Computed values

## Cs2SnHg2Te4 (C2/m), (100)-oriented surface, 8.1 Å slab
vdW-DF3-opt2 results
remark: doubtful: it includes the strain energy of another functional's geometry
surface energy: 0.3 J/m2

## Ti3Pt2PdZn2Al (Amm2), (010)-oriented surface, 6.4 Å slab
LDA results
work function: 4.1 eV

## KTlSe3 (Cmc2_1), Zn_Tl defect, substitution level 1/8
r²SCAN+SOC results
remark: doubtful: it includes the strain energy of another functional's geometry
substitution energy: 0.8 eV

## HgZn2S3 (Imm2), (100)-oriented surface, 5.8 Å slab
N12-SX results
electron affinity: 3.5 eV